Task: estimate the r2SCAN+rVV10 result for an MFM capacitor at V = 0 (film: Pca21 Hf0.5Zr0.5O2 (001), both electrodes: Mo (110)) (8 cation planes thick, ordered alloy, bcc Mo strained to fit the film, abrupt single-domain model, polarization counted from cubic fluorite, with 1 O removed for each outermost cation at its top interface, polarized toward the top interface, at the interface that the polarization points away from) (remark: not checked against measurements).
Answer: density of atomic contacts across the interface between film-side O and electrode-side Mo 18.9 per nm², shortest O(film)–Mo(electrode) distance 2.08 angstrom, mean contact distance between the film's oxygen and the electrode's molybdenum atoms 2.19 angstrom, density of atomic contacts across the interface between film-side Zr and electrode-side Mo 13.9 per nm², shortest Zr(film)–Mo(electrode) distance 2.92 angstrom and mean contact distance between the film's zirconium and the electrode's molybdenum atoms 3.37 angstrom